Computed values

Ag2GeSSe2(0 1 0) (space group Cmc21), 7.1 Å thick film by HSE => surface energy 0.2 J/m^2
Ga3V5(1 0 0) (space group I-4m2), 9.1 Å thick film by HSE (remark: doubtful: it includes the strain energy of another functional's geometry) => surface energy 2.4 J/m^2
Zn2Pt3(10-11) (space group R-3m), 9.7 Å thick film by BEEF-vdW (remark: doubtful: it includes the strain energy of another functional's geometry) => surface energy 1.5 J/m^2
Al4PtRh3(1 1 0) (space group P4/mmm), 10.4 Å thick film by GGA-PBEsol => surface energy 1.9 J/m^2
Pt3Co4Rh(0 1 0) (space group C2/m), 5.3 Å thick film by WC (remark: doubtful: it includes the strain energy of another functional's geometry) => surface energy 2.7 J/m^2
Be2RaP2(1 0 0) (space group I4/mmm), 7.5 Å thick film by HSE => surface energy 0.7 J/m^2
Ta2WN3 (space group P-6m2), (11-20) surface, 5.8 Å film by r2SCAN+SOC (remark: doubtful: it includes the strain energy of another functional's geometry) => surface energy 2.7 J/m^2
W4VTa3(1 1 0) (space group P4/mmm), 11.2 Å thick film by HSE (remark: doubtful: it includes the strain energy of another functional's geometry) => surface energy 3.2 J/m^2
Cu3Ni(0 0 1) (space group Pmmn), 12.9 Å thick film by GGA-PBEsol => surface energy 1.8 J/m^2
ZnCoY2(1 1 0) (space group P4/mmm), 4.8 Å thick film by BLYP (remark: doubtful: it includes the strain energy of another functional's geometry) => surface energy 0.9 J/m^2
Rb2RuCl4Br2 (space group I4/mmm), (100) surface, 3.6 Å film by MACE-MPA-0 (machine-learned potential) => surface energy 0.1 J/m^2
InAgSeTe(11-20) (space group R3m), 4.4 Å thick film by HSE (remark: doubtful: it includes the strain energy of another functional's geometry) => surface energy 0.1 J/m^2
Ti2Ge(1 0 1) (space group I4/mcm), 15.6 Å thick film by HSE (remark: doubtful: it includes the strain energy of another functional's geometry) => surface energy 2.0 J/m^2
InAl4As3Sb2 (space group Imm2), (100) surface, 8.4 Å film by GGA-PBEsol => surface energy 0.7 J/m^2
Pb4SnS5 (space group R-3m), (11-20) surface, 8.3 Å film by PET-OMat-S (machine-learned potential) => surface energy 0.2 J/m^2
Ga3RhSr(1 0 0) (space group I4mm), 10.8 Å thick film by HSEsol (remark: doubtful: it includes the strain energy of another functional's geometry) => surface energy 1.1 J/m^2